{"compound": "KLiTe2", "space_group": "Pnma", "method": "r2SCAN+rVV10", "nearest neighbours (Te–Te) [Å]": 2.81, "nearest neighbours (Li–Te) [Å]": 2.83, "nearest neighbours (K–Te) [Å]": 3.52}
{"compound": "Y-Au-In compound YAu2In4", "space_group": "P21/m", "method": "r²SCAN", "nearest neighbours (Au–In) [Å]": 2.80, "nearest neighbours (Y–In) [Å]": 3.26}
{"compound": "Ca-Ni-Zn compound Ca2Ni3Zn2", "space_group": "C2/m", "method": "r²SCAN", "nearest neighbours (Ni–Ni) [Å]": 2.39, "nearest neighbours (Ni–Zn) [Å]": 2.50, "nearest neighbours (Ca–Ni) [Å]": 2.83}
{"compound": "Ca-Mg-Ni compound Ca2MgNi2", "space_group": "Immm", "method": "r²SCAN", "nearest neighbours (Ni–Ni) [Å]": 2.34, "nearest neighbours (Mg–Ni) [Å]": 2.66, "nearest neighbours (Ca–Ni) [Å]": 2.99}